DFT results

r2SCAN+rVV10 with HSE06 band edges predicts that the orthorhombic Cu$_3$Sn(100)/cubic BAs(110) interface (remark: this method failed a lab check: a barrier's change between two metals on one substrate) has a Schottky barrier height for electrons of 1.34 eV and a Schottky barrier height for holes of 0.414 eV. r2SCAN+rVV10 gives I4/mmm La2BiO2(101) on P6/mmm Li3N(11-20) a shortest nearest-neighbour distance across the interface of 1.86 angstrom and an interface dipole potential step ΔV of 0.496 eV. r2SCAN+rVV10 predicts that tetragonal Ti$_5$Te$_4$(110) on top of tetragonal SnO$_2$(101) has a shortest nearest-neighbour distance across the interface of 1.76 angstrom and an interface dipole potential step ΔV of -1.75 eV. r2SCAN+rVV10 with HSE06 band edges gives the trigonal Ag$_2$F(01$\bar{1}$1)/monoclinic ZrS$_3$(001) interface (remark: this method failed a lab check: a barrier's change between two metals on one substrate) a Schottky barrier height for electrons of 0.115 eV and a Schottky barrier height for holes of 1.85 eV. r2SCAN+rVV10 gives bilayer ZnPSe3 (remark: this method failed a lab check: work of separation) a work of separation of 0.255 J m-2. r2SCAN+rVV10 predicts that TiSi$_2$(010) [Cmcm] on top of rhombohedral Tl$_2$O(0001) (remark: this method failed a lab check: work of separation) has a work of separation of 1.15 J m-2. DFT (r2SCAN) gives Ti3Si (Pnma) an average volume per atom of 16 Å³ per atom. r2SCAN+rVV10 gives hexagonal NbN(10$\bar{1}$0) on top of hexagonal BeO(11$\bar{2}$0) (remark: this method failed a lab check: work of separation) a work of separation of 0.381 J m-2.